1. BaAcTe2 (P63/mmc): PBEsol magnetization M 0.00 μB per atom
2. tetragonal Sr$_{5}$Ag$_{2}$O$_{8}$ (No. 139): r2SCAN, of the electrons alone, at long wavelengths RI 2.130, double refraction 0.316
3. Li3ScTe3 (R-3): a learned potential, Reuss's bound at 300 K, on a structure that the potential relaxed and DFT didn't bulk modulus in the Reuss approximation at 300 K computed with a machine-learned force field 32.2 GPa
4. eitelite Na$_{2}$Mg(CO$_{3}$)$_{2}$: r2SCAN theoretical energy band gap 5.28 eV